DFT results

1. a single W adatom on graphene under 3% of biaxial tension: GGA-PBEsol (remark: the same calculation in r2SCAN+rVV10 missed its lab check on barriers; assumes that the spin changes freely along the path; functionals disagree on its spin) hopping diffusion barrier in the easiest direction 0.515 eV
2. a single Na adatom on Cu(111): GGA-PBEsol (remark: the same calculation in r2SCAN+rVV10 missed its lab check on barriers; a barrier under about 0.01 eV isn't resolved) hopping diffusion barrier in the easiest direction 0.006 eV